First-principles data

[r²SCAN] Zr3Fe7B2 [R-3m]: avg. Bader charge (Zr) = 1.43 e, avg. Bader charge (Fe) = -0.36 e, avg. Bader charge (B) = -0.90 e
[r2SCAN + spin-orbit coupling] ordered CaSe0.5S0.5 [P4/mmm]: r²SCAN energy gap with spin-orbit interaction = 2.55 eV
[r²SCAN] LiSc2Mg5 [I4/mmm]: volume-normalised absorption cross-section of a small spherical particle in water over 400–700 nm = 16 μm²/μm³, volume-normalised absorption cross-section of a small spherical particle in water over 700–1350 nm = 6.2 μm²/μm³
[r2SCAN+rVV10] C10H10O6 [C2/c]: conduction-band effective mass = 7.40 m₀
[r²SCAN] Pd8PtAs2 [C2/m]: real part ε1 of the complex permittivity for 633 nm light = -7.7, dielectric loss factor ε″ at 633 nm wavelength = 20
[r²SCAN] AlVO4 [Pnc2]: m*h,∥c = 2.4 m₀, hole effective mass along the a axis = 4.0 m₀, hole effective mass along b = 8.3 m₀
[r²SCAN] AgPdSnSe4 [Imma]: average volume per atom = 24 Å³ per atom
[r2SCAN+U] Mn2(PO4)F [C2/c]: 3d-projected electron count per Mn site in the occupied bands = 5.2, occupied Mn 3d band center relative to the valence band maximum = -2.33 eV, 3p-projected electron count per P site in the occupied bands = 1.0, occupied P 3p band center relative to the valence band maximum = -6.50 eV, 2p-projected electron count per O site in the occupied bands = 5.1, occupied O 2p band center relative to the valence band maximum = -4.29 eV
[r2SCAN+rVV10] Ba2MnTe2F2 [P-4m2]: 5p-projected electron count per Te site in the occupied bands = 5.2, occupied Te 5p band center relative to the valence band maximum = -1.52 eV, 2p-projected electron count per F site in the occupied bands = 5.7, occupied F 2p band center relative to the valence band maximum = -5.03 eV
[r²SCAN] NaEuP2O7 [P21/c]: largest on-site spin moment (sphere-integrated) = 5.98 μB, E(best non-AM order) − E(best AM order) = -0.5 meV per magnetic atom
[r²SCAN] Co3Pt5 [Cmmm]: d ln μ/d ln V of the magnetic moment μ = 0.20, inverse volume compressibility = 223 GPa
[r²SCAN] Ba3Al2Si4 [C2/m]: mean Bader basin volume V_Bader of Ba = 28.8 Å³, mean Bader basin volume V_Bader of Al = 14.6 Å³, mean Bader basin volume V_Bader of Si = 31.5 Å³
[r²SCAN] Mn4B3 [Pnma]: 3d-projected electron count per Mn site in the occupied bands = 5.8, centre of gravity of the occupied Mn 3d states with respect to the Fermi energy = -2.50 eV, 2p-projected electron count per B site in the occupied bands = 2.7, centre of gravity of the occupied B 2p states with respect to the Fermi energy = -4.66 eV
[r²SCAN] TlSr2YCu2O7 [Pmm2]: m*h,∥c = 0.38 m₀, hole effective mass along the a axis = 0.39 m₀
[r²SCAN] Y2Mn3Al [R-3m]: mean Bader basin volume V_Bader of Y = 17.3 Å³, mean Bader basin volume V_Bader of Mn = 21.7 Å³, mean Bader basin volume V_Bader of Al = 22.1 Å³
[r²SCAN] Sr2BiPdO6 [P21/c]: mean Bader basin volume V_Bader of Sr = 16.2 Å³, mean Bader basin volume V_Bader of Bi = 13.3 Å³, mean Bader basin volume V_Bader of Pd = 11.4 Å³, mean Bader basin volume V_Bader of O = 13.3 Å³